Simulation summary

Calculations on the Va(Sb)-Si(Sb) complex in zinc-blende GaSb (F-43m, cubic) (charge 0, atom: Sb with 4 Ga at 2.61 to 2.68 Å, 4.4 Å from the defect) with r2SCAN yield a Bader charge of Sb (ground state) of -0.32 e and a change in the Bader charge of Sb (from the perfect crystal) of -0.01 e.

Calculations on vacancy-assisted Sb migration in Ag (Fm-3m, cubic) (on Ag's site, paired with a vacancy of Ag) with r2SCAN yield a Bader charge of Sb (at the transition state) of 0.04 e, a magnetic moment of Sb (at the transition state) of 0 μB, a relaxation volume (at the transition state) of 4.8 Å³ and a shortest Sb-Ag distance (at the transition state) of 2.89 Å.

Calculations on an Sb atom inserted into amorphous WSi2 (relaxed from the largest voids, mean over sites) with r2SCAN (remark: a learned potential made the glass) yield a Bader charge of Sb (at the easiest hop's saddle) of -0.05 e, a Bader volume of Sb (at the easiest hop's saddle) of 20.8 Å³, a magnetic moment of Sb (at the easiest hop's saddle) of 0 μB and a distance from Sb to its nearest atom (at the easiest hop's saddle) of 2.58 Å.

Calculations on an Sb atom inserted into amorphous W64B20N16 (relaxed from the largest voids, mean over sites) with r2SCAN (remark: a learned potential made the glass) yield a Bader charge of Sb (at the easiest hop's saddle) of -0.10 e, a Bader volume of Sb (at the easiest hop's saddle) of 21.0 Å³, a magnetic moment of Sb (at the easiest hop's saddle) of 0 μB and a distance from Sb to its nearest atom (at the easiest hop's saddle) of 2.40 Å.

Calculations on an Sb atom inserted into amorphous Ni50Ta50 (relaxed from the largest voids, mean over sites) with r2SCAN (remark: a learned potential made the glass) yield a Bader charge of Sb (at the easiest hop's saddle) of -0.51 e, a Bader volume of Sb (at the easiest hop's saddle) of 20.9 Å³, a magnetic moment of Sb (at the easiest hop's saddle) of 0 μB and a distance from Sb to its nearest atom (at the easiest hop's saddle) of 2.39 Å.

Calculations on Sb(i) in Mo2C (Pbcn, orthorhombic) with r2SCAN yield a Bader charge of Sb of -0.27 e, a magnetic moment of Sb of 0 μB, a relaxation volume of 23.2 Å³, a shortest Sb-Mo distance of 2.46 Å and a shortest Sb-C distance of 2.84 Å.

With r2SCAN, we obtain for Sb(Ti) in Ti2AlC (P63/mmc, hexagonal) a Bader charge of Sb of -0.10 e, a magnetic moment of Sb of 0 μB, a relaxation volume of 3.8 Å³, a shortest Sb-C distance of 2.40 Å, a shortest Sb-Al distance of 2.89 Å and a shortest Sb-Ti distance of 3.08 Å.

Calculations on vacancy-assisted Sb migration in Ta (Im-3m, cubic) (on Ta's site, paired with a vacancy of Ta) with r2SCAN yield a Bader charge of Sb (in the lowest state) of -0.99 e, a magnetic moment of Sb (in the lowest state) of 0 μB, a relaxation volume (in the lowest state) of -4.9 Å³ and a shortest Sb-Ta distance (in the lowest state) of 2.92 Å.

Calculations on an Sb atom inserted into amorphous Ir45Ta55 (relaxed from the largest voids, mean over sites) with r2SCAN (remark: a learned potential made the glass) yield a Bader charge of Sb (at rest) of -0.21 e, a Bader volume of Sb (at rest) of 19.2 Å³, a magnetic moment of Sb (at rest) of 0 μB and a distance from Sb to its nearest atom (at rest) of 2.58 Å.

Calculations on an Sb atom inserted into amorphous W2C (relaxed from the largest voids, mean over sites) with r2SCAN (remark: a learned potential made the glass) yield a Bader charge of Sb (at the easiest hop's saddle) of -0.22 e, a Bader volume of Sb (at the easiest hop's saddle) of 19.4 Å³, a magnetic moment of Sb (at the easiest hop's saddle) of 0 μB and a distance from Sb to its nearest atom (at the easiest hop's saddle) of 2.62 Å.

With r2SCAN, we obtain for cleavage through a sheet of Sb on Si sites in the (100) plane of Si (Fd-3m) (1.69 Sb per nm² or 1 per 4 primitive cells of the plane, neutral cell, cut between atomic planes 1.36 Å apart, with Sb in the crystal before cleaving) a Bader charge of Sb of -0.44 e, a shortest Sb-Si distance of 2.559 Å and an expansion normal to the sheet of 0.09 Å.

With r2SCAN, we obtain for an Sb atom inserted into amorphous Zr41Si11N48 (relaxed from the largest voids, mean over sites) (remark: a learned potential made the glass) a Bader charge of Sb (at the easiest hop's saddle) of -0.72 e, a Bader volume of Sb (at the easiest hop's saddle) of 29.2 Å³, a magnetic moment of Sb (at the easiest hop's saddle) of 0 μB and a distance from Sb to its nearest atom (at the easiest hop's saddle) of 2.52 Å.

Calculations on vacancy-assisted Sb migration in Ni2Al3 (P-3m1, trigonal) (on Al's site, paired with a vacancy of Al) with r2SCAN (remark: in the lowest pair an atom of Ni has filled the Al vacancy and left its own site empty) yield a Bader charge of Sb (in the lowest state) of -0.32 e, a magnetic moment of Sb (in the lowest state) of 0 μB, a relaxation volume (in the lowest state) of -2.3 Å³, a shortest Sb-Ni distance (in the lowest state) of 2.54 Å and a shortest Sb-Al distance (in the lowest state) of 2.84 Å.